Computed values

compound; symmetry; method; result
Ti4SnPN2; P-6m2; r²SCAN; "real dielectric function ε1(633 nm) -1.6; ε2 at 633 nm 20"
Zr10RhSnSb4; I422; r²SCAN; "Zr 4d partial density of states at the Fermi level per eV per Zr atom 0.91; Rh 4d partial density of states at the Fermi level per eV per Rh atom 0.79; Sn 5s partial density of states at the Fermi level per eV per Sn atom 0.014; Sn 5p partial density of states at the Fermi level per eV per Sn atom 0.16; Sb 5s partial density of states at the Fermi level per eV per Sb atom 0.010; Sb 5p partial density of states at the Fermi level per eV per Sb atom 0.078"
Ca2IrZn2; Immm; r²SCAN; "nearest-neighbour bond length d(Ir–Zn) 2.54 Å; nearest-neighbour bond length d(Ca–Zn) 3.11 Å"
NaTlUCl6; P-31c; r2SCAN+U; magnetization 0.079 T